DFT results

compound, space group, case, theory, result
WMoCo6, "P-6m2, #187", -1.5% uniaxial strain along [11-20], PBE, magnetic moment 0.23 μB/atom
HfTi3N4, C2/m, -, PBE, volume 10.1 Å³/atom